Simulation summary

At the LDA level, Al2 In2 N3 P1 (#25) shows a near-Fermi-level density of states (DOS, window half-width ≈ 0.2 eV) of 0.016 states/eV per atom.

At the HSE06 level, Al1 B1 N2 (#156) (under 10 GPa) shows a calculated minimum direct energy gap of 6.946 eV.